As dangling-bond defect (two As–Ga back bonds, one As–Al) in the interfacial region of Al2O3 on As-terminated GaAs(001), 1.0 Å into the GaAs from interface 2, the lower As-terminated (001) face of GaAs against Al2O3, total charge 0, reaction: As-H → bare As + H in a nearby bond; HISS (remark: one path at one site in one model; the bonds that change differ from those named; the products have a lower arrangement; not checked against measurements); activation energy for the reverse reaction, E_a,r 0.63 eV; ΔE = E_final − E_initial 1.18 eV
Nb-doped polar orthorhombic (Pca2_1) ZrO2 with Nb on 12.5% of the cation sites and compensating vacancies on 3.12% of the cation sites, no applied stress, Zr27Nb4O64 quasirandom supercell (one configuration), homogeneous reversal via polar-spacer layer interchange; r²SCAN+rVV10; average anion displacement relative to the cations 0.595 Å; path-averaged effective charge of an anion -1.97 e
amorphous Al2O3 with 7.2×10¹⁴ OH/cm², reaction O-H* + MoCl5 → O-MoCl4* + HCl at a full inhibitor layer of aniline (bound by aniline + OH* → C6H6N* + H2O; 4.5 per nm²), 1.11 nm² slab cell, gas phase at 10 Pa; transition-state theory on rev-vdW-DF2//r²SCAN+rVV10 (remark: not checked against measurements; from a constrained structure, not a true saddle; one patch of a glass that a learned potential made; the slab has a lower form; with estimated vibrations); log10(k/s⁻¹) from the adsorbed state at 400 °C -22.2
ordered Hf0.5Zr0.5O2 (Pc), N substitutional on O, chemically ordered alloy, most stable configuration at every charge state; HSE06 (remark: the supercell may bias an open shell's anisotropy; not checked against measurements); change in formation energy per unit tensile biaxial strain in the (001) plane for charge state +2 with the Fermi level at the valence band maximum -90 meV/%; linear coefficient of E_f(ε) for uniaxial stress in the [100] direction, ε > 0 in tension, charge state +2, ε_F at the VBM -26 meV/%